DFT results

When an ordered substitutional alloy with B occupying 1/16 of the Si sites in Si in Fd-3m (Si15B (F-43m), uncharged cell, stretched in the [111] direction with all other strains free to relax) is calculated with r2SCAN, the distance between the Si-B neighbours that the load stretches most (at 12.5% tensile strain) is 2.378 Å, the distance between the Si-B neighbours that the load stretches most (at 15% tensile strain) is 2.497 Å, the distance between the Si-B neighbours that the load stretches most (at 16.2% tensile strain) is 2.707 Å, the distance between the Si-B neighbours that the load stretches most (at 17.5% tensile strain) is 2.866 Å, the distance between the Si-B neighbours that the load stretches most (at 18.8% tensile strain) is 3.093 Å and the distance between the Si-B neighbours that the load stretches most (at 20% tensile strain) is 3.302 Å.